First-principles data

| Compound | Symmetry | System | Theory | Theoretical minimum vertical band gap [eV] |
|---|---|---|---|---|
| cubic Li2S(110) | - | 10.1 Å film | LDA (VWN) | 3.293 |
| BaPo | Fm-3m | (110) surface, 10.0 Å film | r2SCAN+D4+SOC | 1.589 |